MgPd3Au2 (space group P-62m) | r²SCAN | ⟨ε2^inter⟩ (800–2500 nm): 31